Computed values

We ran MACE-MPA-0 (machine-learned potential) on a neutral Ba vacancy in NaBaHgBi (space group F-43m) (32-atom cell, from the pure elements) and found that its formation energy is 2.07 eV. We ran GGA-PBEsol on a (100)-oriented film of Mn$_{3}$Ga$_{2}$Al$_{2}$ (thickness ≈ 8 Å, indices referred to the ordered cell, In substituted for the outermost Al) and found that its work function is 4.47 eV. We ran GGA-PBEsol on Mn substituting for Nb (3-fold site) in Ba5Nb4O15 (space group P-3m1) (1 in 4) and found that its substitution energy is 5.09 eV. We ran HSE12s on the (100) facet of MgGaAs (space group C2, #5) (film thickness 7.4 Å) and found that its calculated smallest direct gap is 0.615 eV. When the (110) surface of NbMo2Pt (space group Ama2) (8.2 Å film) is calculated with GGA-PBEsol, the calculated band gap is 0.00 eV. When Sn$_{i}^{×}$ in SnGe$_{7}$Si$_{4}$ (space group Pm, #6) (24 atoms/cell) is calculated with r2SCAN-L, the calculated gap between filled and empty levels is 0.000 eV. We ran HISS on the (10$\bar{1}$0) facet of Mo$_{2}$CrRuN$_{4}$ (space group P$\bar{3}$m1, #164) (film thickness 9.7 Å) and found that its net magnetic moment is 0.39 μB per atom. When a neutral Co vacancy (next to 6 Co and 6 Ni) in Co2PtNi3 (space group C2/m) (36-atom cell) is calculated with optPBE-vdW, the density of states within about 0.4 eV of the Fermi level is 1.259 states/eV per atom, the spin polarisation near the Fermi level is -60.01 %, the net spin moment of the cell is 32.3 μB and the largest spin moment on one atom is 1.822 μB. When Va$_{Li}^{×}$ in Li$_{2}$InAlSe$_{4}$ (space group I$\bar{4}$2m, #121) (40 atoms/cell) is calculated with r2SCAN+rVV10, the net spin moment of the cell is 1 μB and the largest spin moment on one atom is 0.119 μB. When YWN$_{3}$ (space group P2$_{1}$/m, #11) is calculated with AM05, the calculated widest gap near the Fermi level is 1.413 eV and the calculated gap between filled and empty levels is 1.413 eV. When Co$_{Cu}$ in delafossite YCuO$_{2}$ (space group R$\bar{3}$m, #166) (1 of 7 replaced) is calculated with LDA+U, the net spin moment of the cell is 2 μB and the largest spin moment on one atom is 1.976 μB. When the (110) facet of Sc$_{2}$AsSb (space group P4/mmm, #123) (film thickness 11.2 Å) is calculated with GGA-PBEsol, the work function is 4.50 eV. We ran GGA-PBEsol on HfZrAsP (space group P$\bar{6}$m2, #187) and found that its lowest optical phonon at the zone centre (negative if imaginary) is 90.26 cm⁻¹. We ran HSE on the (11$\bar{2}$0) facet of Hf$_{2}$ZnN (space group R$\bar{3}$m, #166) (film thickness 8.0 Å) (remark: doubtful: it includes the strain energy of another functional's geometry) and found that its surface energy is 2.13 J/m². When Ta$_{2}$Nb$_{3}$Ru$_{5}$ (space group P2/m, #10) is calculated with r²SCAN, the lattice constant a is 6.925 Å, the lattice constant b is 3.075 Å and the lattice constant c is 7.455 Å. We ran r²SCAN on Mo-site vanadium in majindeite (Mg$_{2}$Mo$_{3}$O$_{8}$) (1 of 6 replaced) (remark: doubtful: the cells may differ in a second way, such as a distortion that only some of them made, so their differences needn't come from the stated change) and found that its lattice constant a is 5.752 Å, its lattice constant c is 10.06 Å, its mean distance from the doped site to its 6 nearest neighbours is 1.973 Å and its change in volume per atom is -3.118 %.